[r²SCAN shifted to the HSE06 gap] Cs2RbNpF8 [I-4m2, #119]: optical absorption edge at 1 μm⁻¹ (direct transitions only) = 5.26 eV, calculated optical absorption onset relative to Eg = 1.90 eV, optical absorption edge at 10 μm⁻¹ (direct transitions only) = 5.61 eV, α at 589 nm (direct transitions only) = 0.00 per μm, ideal solar cell efficiency for a 0.5 μm thick absorber with direct absorption only = 0.2 %
[r²SCAN+U] Th3PuO8 [R-3m, #166]: dNN(Pu–O) = 2.35 Å, dNN(Th–O) = 2.41 Å
[r²SCAN] V2CrMn [P4/mmm, #123]: E_f = -0.11 eV atom⁻¹
[r²SCAN] Mo6AlSn [Pm-3, #200]: N(EF) including spin-orbit coupling = 0.55 per eV per atom
[r²SCAN] YbMgNiH4 [P213]: per-atom electron population of the occupied H(1s) states = 1.3, occupied H 1s band center relative to the valence band maximum = -6.34 eV
[r²SCAN+U] MnV3O8 [C2, #5]: electron band mass = 17.00 m_0
[r²SCAN+rVV10] La3InSb [Fmmm, #69]: resistivity × MFP, worst axis = 65.4 ×10⁻¹⁶ Ω m², degree of spin polarization of the current = -4 %
[r²SCAN shifted to the HSE06 gap] LiCr5Se8 [Cm, #8]: long-wavelength refractive index = 3.24, electronic part of the relative permittivity (εel) = 10.5, refractive index at 589 nm = 3.37, long-wavelength Δn = 0.182, optical anisotropy Δn (589 nm) = 0.469, optical absorption edge at 1 μm⁻¹ (direct transitions only) = 1.21 eV